Crystal  Symmetry  System  Functional  Remark  Result
Sr2Au4Ge3As  C222  Pb dopant on a Ge site (Pb(Ge)) (4-fold site), site fraction 1/9  PBEsol  -  average DOS within approximately ±0.4 eV of the Fermi level 0.372 states/eV per atom
Sr3Ag2Zn2P4  P-3m1  -  HSE06  -  average DOS within approximately ±0.4 eV of the Fermi level 0.024 states/eV per atom
Sc3HfC2Sb2  P3m1  Ti dopant on a Sc site (Ti(Sc)) (site 2 of 3), site fraction 1/12  LDA  -  average DOS within approximately ±0.4 eV of the Fermi level 0.464 states/eV per atom
NbVB  I4/mmm  neutral missing B atom (Va(B)), 30 atoms/cell  PBEsol  -  average DOS within approximately ±0.4 eV of the Fermi level 0.527 states/eV per atom
Hf3Ge2  P4/mbm  In dopant on a Hf site (In(Hf)) (4-fold site), site fraction 1/18  r2SCAN  -  average DOS within approximately ±0.4 eV of the Fermi level 0.477 states/eV per atom
Sr2PtZn3Ga4  P-4m2  neutral missing Ga atom (v(Ga)) (site 1 of 3), 30 atoms/cell  HSE06  -  average DOS within approximately ±0.4 eV of the Fermi level 0.368 states/eV per atom
YPt2Al3  P-3m1  -  r²SCAN+SOC  doubtful  average DOS within approximately ±0.4 eV of the Fermi level 0.356 states/eV per atom
SrPdP  I41md  -  r2SCAN  -  average DOS within approximately ±0.4 eV of the Fermi level 0.424 states/eV per atom
TaRhP  Pnma  -  r²SCAN+D3(BJ)-ATM  -  average DOS within approximately ±0.4 eV of the Fermi level 0.538 states/eV per atom
Y3Ni2Ag3  P-62m  -  r2SCAN  -  average DOS within approximately ±0.4 eV of the Fermi level 0.605 states/eV per atom
Nb3V3IrAu  R3  -  SOGGA  -  average DOS within approximately ±0.4 eV of the Fermi level 1.038 states/eV per atom; ΔE_mix vs. Pm-3 V6IrAu and Pm-3 Nb6IrAu 37.75 meV per atom
La3Y2Sc4Ga6  F222  -  PBEsol  -  average DOS within approximately ±0.4 eV of the Fermi level 1.037 states/eV per atom; ΔE_mix vs. I4/mmm LaSc2Ga2 and I4/mmm LaY2Ga2 9.293 meV per atom
Hf4GaC2Se  P-6m2  neutral missing C atom (v(C)), 32 atoms/cell  HSE06  -  average DOS within approximately ±0.4 eV of the Fermi level 0.245 states/eV per atom
VCoSi  Pnma  -  r2SCAN  -  average DOS within approximately ±0.4 eV of the Fermi level 0.623 states/eV per atom
Zr2Cr3Si  P63/mmc  -  r²SCAN+SOC  -  average DOS within approximately ±0.4 eV of the Fermi level 0.872 states/eV per atom
LaZrCo10  Pmmm  neutral missing Co atom (v(Co)) (site 3 of 5), 24 atoms/cell  PBEsol  -  average DOS within approximately ±0.4 eV of the Fermi level 1.351 states/eV per atom; spin polarization near E_F -57.98 %; M_tot per cell 24.35 μ_B; maximum local spin moment 1.470 μ_B
Y3Ni6Al2  Im-3m  Hf dopant on an Y site (Hf(Y)), site fraction 1/12  GAM  -  average DOS within approximately ±0.4 eV of the Fermi level 0.656 states/eV per atom
B2 TiRu  Pm-3m  Pb dopant on a Ru site (Pb(Ru)), 25% Pb substitution  vdW-DF-cx  -  average DOS within approximately ±0.4 eV of the Fermi level 0.890 states/eV per atom
Zr5TiN6  C2/m  neutral Zr vacancy (site 2 of 3), 36-atom cell  PBEsol  -  average DOS within approximately ±0.4 eV of the Fermi level 0.330 states/eV per atom
Nb2RhAl3  P63/mmc  neutral Nb-on-Rh antisite (Nb(Rh)), 36 atoms/cell  HSE06  -  average DOS within approximately ±0.4 eV of the Fermi level 0.465 states/eV per atom
Zr2RuGe2  P4/mbm  neutral missing Zr atom (v(Zr)), 30 atoms/cell  r²SCAN+rVV10  -  average DOS within approximately ±0.4 eV of the Fermi level 0.482 states/eV per atom
La3Zn8In3  C2/m  -  r²SCAN+D3(BJ)  -  average DOS within approximately ±0.4 eV of the Fermi level 0.479 states/eV per atom
Rh2PtAl  I-4m2  neutral Al-on-Pt antisite (Al(Pt)), 32 atoms/cell  SCAN+rVV10  -  average DOS within approximately ±0.4 eV of the Fermi level 0.805 states/eV per atom
V2Ru3Ir3  Pm  neutral Ru-on-V antisite (site 1 of 2), 32-atom cell  BEEF-vdW  -  average DOS within approximately ±0.4 eV of the Fermi level 0.862 states/eV per atom
AuAg2In  I-4m2  Sn substituting for In, 1 in 8  r2SCAN  -  average DOS within approximately ±0.4 eV of the Fermi level 0.278 states/eV per atom
Mo5Si3  C2/c  Au dopant on a Mo site (Au(Mo)) (6-fold site), site fraction 1/20  HSE06  -  average DOS within approximately ±0.4 eV of the Fermi level 0.470 states/eV per atom
Fe3Co5  R-3m  -  PBEsol  -  average DOS within approximately ±0.4 eV of the Fermi level 0.983 states/eV per atom; spin polarization near E_F -65.90 %; maximum local spin moment 2.729 μ_B
L12 NbRu3  -  Pb dopant on a Nb site (Pb(Nb)), site fraction 1/8  r2SCAN  -  average DOS within approximately ±0.4 eV of the Fermi level 1.091 states/eV per atom
BaCuBiAs  P4/nmm  neutral Bi vacancy, 32-atom cell  r²SCAN+D4  -  average DOS within approximately ±0.4 eV of the Fermi level 0.557 states/eV per atom
In6Se3S5  R3m  Al dopant on an In site (Al(In)) (next to 4 S), site fraction 1/12  r2SCAN  -  average DOS within approximately ±0.4 eV of the Fermi level 0.215 states/eV per atom
La4Cu3Bi8  P-4m2  neutral missing Cu atom (v(Cu)) (site 1 of 3), 30 atoms/cell  N12  -  average DOS within approximately ±0.4 eV of the Fermi level 0.509 states/eV per atom
MgLa2Al7  P-4m2  -  optB88-vdW  -  average DOS within approximately ±0.4 eV of the Fermi level 0.440 states/eV per atom